First-principles data

Task: estimate the DFT (r2SCAN) result for calcite-type ScBO3.
Answer: electron DOS mass m_de 3.3 m_0, effective DOS N_c (T = 300 K) 1.5e+20 cm^-3, gap to the next-higher conduction band 0.31 eV, hole mass 2.7 m_0, effective hole mass for density of states calculations 8.8 m_0 and valence band effective density of states N_v at 300 K 6.6e+20 cm^-3

Q: What does DFT (r2SCAN) give for Cs3GdV2O8 (P-3m1, no. 164)?
A: The principal EFG component V_zz at the Gd site is 2.68 ×10²¹ V/m², the Gd quadrupolar asymmetry parameter η_Q is 0.00, the absolute value of the nuclear quadrupole coupling constant of gadolinium is 82.5 MHz, the max. NQR freq. (Gd) is 41.2 MHz, the principal EFG component V_zz at the V site is -0.58 ×10²¹ V/m² and the V quadrupolar asymmetry parameter η_Q is 0.00.

Task: estimate the r²SCAN shifted to the HSE06 gap result for Ba3PdAl10O20 (C2/m, no. 12).
Answer: refractive index n for 589 nm light polarised nearly normal to the b–c plane 1.78, refractive index along the b axis at 589 nm 1.80 and refractive index at 589 nm at 4° to the c axis 1.84

Task: estimate the DFT (r2SCAN) result for Ti2V2Zn (I4/mmm, no. 139).
Answer: atomic volume 15.1 Å3/atom